According to r2SCAN, MoPt (Pmma) has an electron-phonon coupling constant λ of 0.396 and an electrons' mean free path at 300 K of 6.636 nm. According to r2SCAN, cubic Li2Ca (Fd-3m, #227) has an electron-phonon coupling constant λ of 0.218 and an electrons' mean free path at 300 K of 14.93 nm.